Calculated properties

Formula  Space group  Case  Method  Remark  Result
gaseous GeOI  -  name: iodooxogermanium  B2GP-PLYP-D3(BJ)//ωB97X-D3(BJ)  not checked against measurements; probably a little low, as the bonds to iodine come out too short  electron affinity (vertical) 3.14 eV; vertical detachment energy of the anion 3.97 eV
the aqueous cleavage of the Si-Br bond of SiH3-Br by HF2⁻  -  3 further explicit waters, etchant at 1 mol/L, associative path  ωB97M-V/SMD//B3LYP-D4  this method missed its lab check; no saddle was found, so a constrained structure stands in for it  Eel(TS1, Si-F formation) − Eel(separated reactants) -17.6 kJ mol⁻¹; TS2 electronic energy (Si-Br bond breaks, vs. free reactants) -62.3 kJ mol⁻¹
amorphous mixed oxide of indium, gallium and zinc in the atomic proportions 1:3:2  -  Ga atom (bonded to 4 O at 1.81 to 1.90 Å) (the higher in coupling of 2 such), pristine structure from quench run 2  r2SCAN meta-GGA  such values missed their lab check; a learned potential made the glass  ⁷¹Ga C_Q -7.8 MHz; η (EFG) 0.87
antipolar orthorhombic (Pbca) HfO2 with Co on 9.38% of the cation sites and compensating vacancies on 4.69% of the O sites  -  stress-free, one quasi-random Hf29Co3O61 cell  DFT-LDA  not checked against measurements; a structure wasn't relaxed in its final electronic state  energy relative to the polar orthorhombic Pca2_1 phase -25.0 meV per formula unit
amorphous SiO2 with 4.1 F per nm²  -  etch step (*O)2SiF2 + CF4(g) → (*O)SiF3 + *OCF3 (CF4 breaking the Si-O back bond), at the Si that starts bonded to F at 1.56, F at 1.58, O at 1.60 and O at 1.61 Å, whose 1.61 Å bond breaks, 1.45 nm² cell  transition-state theory on RPBE//r2SCAN+rVV10  r2SCAN+rVV10 missed its lab check on barriers; one patch of a glass that a learned potential made; one site of one small amorphous model; the surface is metastable, as it has a lower form  decadic logarithm of the barrier-crossing frequency per vacant site in s⁻¹ from the gas at 1 Torr and 25 °C -58.2; decadic logarithm of the barrier-crossing frequency per vacant site in s⁻¹ from the gas at 1 Torr and 250 °C -32.3; decadic logarithm of the barrier-crossing frequency per vacant site in s⁻¹ from the gas at 1 Torr and 600 °C -18.4
monoclinic zirconium(IV) oxide  P21/c  N_i diffusion, path: the lowest for long-range travel within one plane, charge +3  HSE06 hybrid DFT  not checked against measurements  migration barrier 1.64 eV; pressure derivative of the migration barrier, dE_m/dP 4.4 Å^3; strain derivative of the migration barrier for biaxial strain in the (001) plane (tensile positive) -64 meV/%; slope of the hopping barrier versus tensile strain for uniaxial loading along [100] -14 meV/%
antipolar orthorhombic (Pbca) ZrO2 with Si on 6.25% of the cation sites  -  clamped to the polar phase's (001) plane at -1% biaxial strain, in its own lowest orientation, one quasi-random Zr30Si2O64 cell  DFT (PBEsol)  not checked against measurements  relative energy with respect to the ferroelectric Pca2_1 film 15.3 meV per formula unit
interstitial N at the coincidence interface of C54 TiSi2(001) with bcc Ta(110)  -  solute areal density 1/(1.18 nm²), lattice-matched with 6:15 surface cells at a relative rotation of 10.7°, Ta lattice strained 1.6% and 0.2%, lattice parameters ordered a < b < c  r2SCAN meta-GGA  not checked against measurements; an idealized interface, with no sites tried inside the Ta; the conductor would break within itself first  free-surface segregation energy from an interstitial site in bulk TiSi2 (negative if bound) (solute on the Ta fracture surface) -3.92 eV
gaseous Al(NH2)2⁻  -  singlet, anion of: diamidoaluminium  ωB97X-D3(BJ)  -  Al–N distance (center to ligand) 1.859 Å; ∠N–Al–N 99 degrees
amorphous mixed oxide of indium, gallium and zinc in the atomic proportions 1:3:6  -  Zn atom (neighbours O at 1.93, 1.98, 2.02 and 2.19 Å; H at 1.80 Å; nearest metal Zn at 2.85 Å; 1.8 Å from the defect) at interstitial H (charge 0; as H on metal; nearest metals Zn at 1.8 Å, Zn at 1.8 Å, Ga at 2.4 Å, Ga at 2.7 Å and Zn at 3.0 Å)  r2SCAN meta-GGA  a learned potential made the glass; the structure isn't a minimum in HSE06; this form is never the stable one in HSE06  s contribution to the local spin moment in the PAW sphere -0.008 electrons; l = 1 projected spin population in the atom's PAW augmentation sphere -0.003 electrons; d-orbital spin population in the atom's PAW sphere 0.056 electrons
Ni2Al3  P-3m1  carbon displaced off-center from the nickel lattice site  DFT (PBEsol)  not checked against measurements  ΔEf relative to the most stable C site (Ni-rich limit set by E_f = 0 for a native defect) 0.23 eV; ΔEf relative to the most stable C site (Al-rich limit set by E_f = 0 for a native defect) 0.00 eV; relative formation energy of C (most stable site = 0) at chemical potentials midway between the two limits 0.00 eV
amorphous In-Zn oxide (In:Zn = 1:3)  -  O atom (bonded to 4 Zn at 1.92 to 2.04 Å), defect-free, quenched sample 1  LAK on r2SCAN geometries  such values missed their lab check; a learned potential made the glass  oxygen-17 quadrupolar coupling C_Q -1.33 MHz
8-layer stack of H-MoTe2 in AbA BcB CaC AbA BcB CaC AbA BcB stacking  -  stacking sequence read from the bottom up, capital letters denote anions  r2SCAN+rVV10  not checked against measurements  change in average atomic-site electrostatic potential from layer 1 to layer 2 (numbered from the bottom up) -44.3 mV; 2D electron density gained by layer 2 from layer 1 beneath it 1.43 ×10¹² cm⁻²; change in average atomic-site electrostatic potential from layer 2 to layer 3 (numbered from the bottom up) -52.5 mV; 2D electron density gained by layer 3 from layer 2 beneath it 1.56 ×10¹² cm⁻²; change in average atomic-site electrostatic potential from layer 3 to layer 4 (numbered from the bottom up) -52.9 mV; 2D electron density gained by layer 4 from layer 3 beneath it 1.57 ×10¹² cm⁻²
second transition state in the aqueous cleavage of the Si-N bond of Si(NH2)2(OH)-NHSiH3 (a cluster model of silicon nitride) by NH2OH (by its O)  -  3 further explicit waters, etchant at 1 mol/L, associative path; at this point: H transfer  B3LYP-D4/C-PCM  -  Si-N bond distance (bond to the leaving group) 1.738 Å; magnitude of the imaginary wavenumber 873 cm^-1
bare C54-phase TiSi2(001)  -  reaction [C4H9S]* + Ru(tmm)(CO)3 → [C4H9S]Ru(tmm)(CO)2* + CO (Ru(tmm)(CO)3 = tricarbonyl(trimethylenemethane)ruthenium) at a full inhibitor layer of butanethiol (bound by BuSH → C4H9S* + H*; 5.1 per nm²), less one molecule per cell,, surface cell area 1.57 nm²  r2SCAN+rVV10  an unconfirmed saddle; the slab has a lower form  net Bader charge of the reacting S atom at the TS -0.52 e; net Bader charge of the reacting Ru atom at the TS 0.85 e; net Bader charge of the reacting C atom at the TS 1.13 e
ligand substitution in aqueous medium ([TaO(OH)3(H2O)2] + C6H8O7 ⇄ [Ta(C6H6O7)(OH)3(H2O)] + 2 H2O)  -  ligand, in any protonation state: citrate  LC-ωPBE-D3(BJ)/SMD//B3LYP-D4 with no outer waters  not checked against measurements, and ωB97M-V/SMD's mean absolute error on binding constants is 8.1 log units  logarithm of the equilibrium constant (log_10 K) at 25 °C 14.4
bare W(110)  -  bis(cyclopentadienyl)dihydridomolybdenum adsorbed on a full inhibitor layer of acetylacetone (enol) (bound by Hacac → C5H7O2* + ½ H2; 2.7 per nm²), less one molecule per cell,, 1.48 nm² cell, gas at 10 Pa  transition-state theory on optB88-vdW//r2SCAN+rVV10  not checked against measurements; with estimated vibrations  log10 θeq of the intact molecule at 250 °C, neglecting reactions 0.0
the reaction Ti(N(CH3)2)2Cl2* → Ti(CH3NCH2)(N(CH3)2)Cl2* + H* on N/Ti-terminated TiN(100)  -  -  r2SCAN+rVV10//rev-vdW-DF2  this method puts whole depositions too far uphill  surface reaction energy ΔE, each adsorbate in its own cell 0.97 eV
Ta migration along the hcp Ru (10-11)[1-210] symmetric tilt GB  -  -  DFT (PBEsol)  the same calculation in r2SCAN missed its lab check  activation energy Q for diffusion parallel to [1-210], incl. any defect formation 4.10 eV; activation energy Q for diffusion parallel to [10-1-2], incl. any defect formation 4.84 eV; change in diffusion activation energy from bulk to boundary (direction of lowest activation energy) -1.26 eV; activation energy of the triple product sδD_gb minus that of bulk diffusion (easiest direction) -1.66 eV
glassy Ga2O3  -  O atom (bonded to 3 Ga; 3.09 Å from the defect) at an O vacancy holding one H (charge -1; as H on metal; the missing O was bonded to 3 Ga; nearest metals Ga at 1.1 Å, Ga at 1.6 Å, Ga at 2.5 Å, Ga at 3.1 Å and Ga at 3.4 Å)  HSE06 on r2SCAN geometries  such values missed their lab check; a learned potential made the glass; metals trap two of the electrons, and in HSE06 such forms are almost never as stable as charge +1  oxygen-17 quadrupolar coupling C_Q 5.90 MHz
zinc-blende indium monophosphide  F-43m  Ga substituting for P (Ga_P), total spin moment of 1 μB in the -1 charge state and 0 μB in the -2 charge state  r2SCAN + one-dimensional multiphonon theory with HSE06 coupling  other routes probably dominate; such values missed their lab check badly, and real capture can be far faster  direct nonradiative multiphonon electron capture cross section at room temperature, initial charge state -1 1e-17 cm²
a-Ta2O5 with an OH site density of 4.7 sites/nm²  -  reaction O-H* + Ru(tmm)(CO)3 → O-Ru(CO)3(tmm·H)* (Ru(tmm)(CO)3 = tricarbonyl(trimethylenemethane)ruthenium) at a full inhibitor layer of acetic acid (bound by AcOH + OH* → C2H3O2* + H2O; 3.9 per nm²), less one molecule per cell,, lateral cell area 1.27 nm², under 10 Pa of gas  transition-state theory on optB88-vdW//r2SCAN+rVV10  not checked against measurements; one patch of a glass that a learned potential made; the slab has a lower form; with estimated vibrations  Ea(from adsorbed state, 250 °C) in the Arrhenius rate law 0.98 eV; decadic logarithm of the rate coefficient in s⁻¹ for reaction out of the adsorbed state at 250 °C 3.2; log10(k_−1/s⁻¹) for the reverse step at 250 °C 7.3; log10 of the site-normalised forward rate (s⁻¹) at 250 °C, reverse step neglected 2.0
amorphous Al2O3 with 7.2 OH per nm²  -  band of the symmetric C-H stretch of CH3 bonded to Si (3 modes per cell) at the reacting site after the step O-H* + SiMe3(NMe2) → O-SiMe3* + HNMe2, 1.1 nm² cell  rev-vdW-DF2  such values missed their lab check in r2SCAN+rVV10; one small patch, and a learned potential made the glass; the product may have lower forms  harmonic vibrational frequency (intensity-weighted average) 2925 cm^-1
elementary step NH2N* + * → NH2* + N* on Mo(321)  -  -  r2SCAN+rVV10//rev-vdW-DF2  the same calculation in rev-vdW-DF2 missed its lab check  ETS − EIS, with the adsorbed reactant as initial state 0.56 eV
reaction Al(N(CH3)2)3* → Al(N(CH3)2)2* + N(CH3)2* on Al-terminated θ-CuAl2(001)  -  -  rev-vdW-DF2  -  Al–N distance in the transition state, breaking bond 3.19 Å; TS imaginary mode frequency with a frozen slab (absolute value) 77 cm^-1; net adsorbate charge at the transition state from Bader analysis -1.35 e; E_ZPE(TS) − E_ZPE(IS) -0.05 eV
amorphous InGaZnO4 (cooled at 3 K/ps)  -  O atom (bonded to 2 In, 1 Ga and 1 Zn; 2.78 Å from the defect) at interstitial H (charge -1; as a hydroxyl; nearest metals Ga at 2.4 Å, Ga at 2.4 Å, Zn at 2.5 Å, In at 3.1 Å and In at 3.2 Å)  r2SCAN meta-GGA  not checked against measurements; a learned potential made the glass; metals trap two of the electrons, and in HSE06 such forms are almost never as stable as charge +1; includes a lasting rearrangement of the glass; without the cell's charged background, about 0.2 eV higher per unit of positive charge; with the core hole its sign may differ  O 1s BE shift (initial state only) vs. mean O BE of the defect-free film 0.18 eV; initial-state O 1s core-level shift (CLS) from the same atom's binding energy in the pristine structure 0.26 eV
rutile magnesium difluoride  P42/mnm  Li at an interstitial site (Li_i)  r2SCAN meta-GGA  -  Q_Bader(Li), q = +1 0.90 e
elementary step SiHN(CH3)2* + * → N(CH3)2* + SiH* on Si-terminated TaSi2(10-12)  -  -  RPBE//rev-vdW-DF2  -  ETS − EIS, with the adsorbed reactant as initial state 0.23 eV
Si(110) covered by a monolayer of hydrogen (one atom bound to each uppermost Si)  -  reaction Si2H6 → SiH2(SiH3)* + H* (opening one of the surface's Si-Si bonds), surface cell area 1.25 nm²  ωB97M-V//r2SCAN+rVV10  r2SCAN+rVV10 missed its lab check on barriers  activation barrier from the adsorbed state 2.90 eV; saddle-point energy relative to the isolated reactants 2.60 eV
CoSi2  Fm-3m  free-standing 0.62 nm diameter [110] nanowire, 9 atoms per repeat, as Co3Si6  r2SCAN meta-GGA  magnetic here, unlike the bulk, perhaps spuriously; functionals differ widely on its moments; another spin state competes  density of states at the Fermi level 0.411 states/(eV atom)
pristine Ge(100) in the p(2×2) asymmetric-dimer structure  -  etch step ClF3(g) → ClF2 (on 1 Ge) + F (on 1 Ge) (ClF3 breaking its Cl-F bond), cell area 1.28 nm²  RPBE//r2SCAN+rVV10  not checked against measurements  E(product) − E(separated reactants) -4.38 eV
Si-doped polar orthorhombic HfO2 (Pca2₁) with Si on 6.25% of cation sites  -  (111)-oriented film at -1% epitaxial strain, biaxial, one Hf30Si2O64 special quasirandom structure, uniform switching through the Pbcm phase, oxygen ions passing through the cation planes  r2SCAN+rVV10  this method missed its lab check; real films switch at far lower fields  forward-switching intrinsic Ec, from the steepest gradient of the energy–polarization path 20.0 MV/cm; ideal coercive field from the steepest point of the switching energy profile, backward 23.4 MV/cm